First-principles data

Hf (0001)/KLaS2 (10-14) interface, lattice match 4 by r2SCAN+rVV10 => minimum interfacial distance 2.57 angstrom, dipole potential step across the interface 2.28 eV
Fm-3m Ag(100) on Pm-3m FeRh(100), fit 3 by r2SCAN+rVV10 => work of separation per unit area 3.36 J/m², minimum interfacial distance 2.84 angstrom, work function difference (Ag minus FeRh) -0.111 eV
Au (100)/AlNbO4 (001) Schottky contact, lattice match 2 by r2SCAN+rVV10 with HSE06 band edges (remark: this method failed a lab check: a barrier's change between two metals on one substrate) => φBn 1.28 eV, φBp 3.84 eV
I41/amd Mo2N(100) on Fm-3m SrO(100) by r2SCAN+rVV10 => minimum interfacial distance 1.94 angstrom, dipole potential step across the interface 2.24 eV